Within LDA, a sheet of SnS$_{2}$ (+3% in-plane biaxial strain) is found to have an ionization potential of 7.10 eV.